Simulation summary

Task: estimate the DFT-r2SCAN result for Rb2Li2SnO4 in C2/m.
Answer: density 4.99 g/cm³, energy above competing phases 18 meV/atom and cohesive energy 3.97 eV/atom

Task: estimate the DFT-r2SCAN result for Mn2Fe2SiP in Pm, No. 6.
Answer: density 6.65 g/cm³, energy above competing phases -5 meV/atom, cohesive energy 4.44 eV/atom and states at Fermi level 0.30 per eV per atom